SevenNet-l3i5 (machine-learned potential) run on TiPdNiAl in #216 (remark: without LO-TO splitting) finished: maximum zone-center phonon frequency (no LO-TO splitting) = 254 cm⁻¹